Simulation summary

At the r2SCAN+rVV10 level, an isolated slab with 8 metal-atom layers built from bulk P21/c ZrO₂ in the (1̄01) orientation (2 O replaced by 2 F apiece on each surface per 35 Å² cell) (remark: not checked against measurements) shows an effective coordination number in cation layer 1 (counted from the surface, mean of both faces) of 5.9, an effective coordination number in cation layer 2 (counted from the surface, mean of both faces) of 7.1, an effective coordination number in cation layer 3 (counted from the surface, mean of both faces) of 6.7 and an effective coordination number in cation layer 4 (counted from the surface, mean of both faces) of 6.8.
At the r2SCAN+rVV10 level, a free-standing (001) slab of tetragonal (P42/nmc) Hf₀.₅Zr₀.₅O₂ with 5 cation layers (orientation given in the axes of a 3.6 × 3.6 × 5.2 Å cell, Hf planes alternating with Zr planes, both faces clean) (remark: not checked against measurements) shows an effective coordination number in cation layer 1 (counted from the surface, mean of both faces) of 4.7, an effective coordination number in cation layer 2 (counted from the surface, mean of both faces) of 5.7 and an effective coordination number in cation layer 3 (counted from the surface, mean of both faces) of 6.0.
At the r2SCAN+rVV10 level, an unsupported (101) nanosheet comprising 8 cationic layers of orthorhombic Pca21-HfO₂ (polar c axis, OH⁻ groups added to the positive face and H⁺ ions to the negative face, 1 of each per 36 Å² surface cell) (remark: not checked against measurements) shows an effective coordination number in cation layer 1 (counted from the polarization's positive face) of 5.3, an effective coordination number in cation layer 2 (counted from the polarization's positive face) of 6.8, an effective coordination number in cation layer 3 (counted from the polarization's positive face) of 6.8, an effective coordination number in cation layer 4 (counted from the polarization's positive face) of 6.7, an effective coordination number in cation layer 5 (counted from the polarization's positive face) of 6.8 and an effective coordination number in cation layer 6 (counted from the polarization's positive face) of 6.8.